First-principles data

* (010) Hf$_3$CoPd$_2$Ge$_3$ surface in #38, 11.8 Å thin film: DFT (PBE) specific surface energy 1.93 J/m2
* (11$\bar{2}$0) TaRu surface in #166, 7.3 Å thin film: DFT (PBEsol) specific surface energy 2.61 J/m2
* SrZrO$_3$ in #74: DFT (PBE) calculated E$_g$ 3.50 eV
* MoSeTe in P-3m1, sheet, 1 layer: RPBE (remark: doubtful) electron affinity (EA) 4.00 eV
* SnGeTe2 in Cm, (010) surface, 10.7 Å film: revPBE electron affinity (EA) 3.90 eV
* InGaS$_3$ in #9: AM05 (remark: doubtful) directionally averaged hole effective mass (harmonic mean) 0.705 m_e
* Ag$_3$Cu$_3$AlSn in #6, neutral $\mathrm{Al_{Cu}}$ center (site 3 of 3), 32-atom supercell: r2SCAN meta-GGA density of states within about 0.4 eV of the Fermi energy 0.253 states/eV per atom
* AgInTe2 in R3m, (11-20) surface, 8.8 Å film: revPBE VBM depth below vacuum 4.34 eV
* (010) Al$_2$GeSiO$_7$ surface in #8, 11.8 Å thin film: DFT (PBE) (remark: doubtful: it includes the strain energy of another functional's geometry) specific surface energy 1.54 J/m2
* Ga$_2$TeSe in #156, two-dimensional crystal, number of layers: 1: DFT-LDA (remark: doubtful) electron affinity (EA) 4.32 eV
* Sn2Ge2S3Te in Pm, sheet, 1 layer: DFT-LDA (remark: doubtful) electron affinity (EA) 4.51 eV
* K$_2$AgAs in #63, $\mathrm{Sn_{As}}$ center, 25% Sn substitution: HSE06@PBE (remark: doubtful) calculated largest eigenvalue gap in the neighborhood of the Fermi level 0.633 eV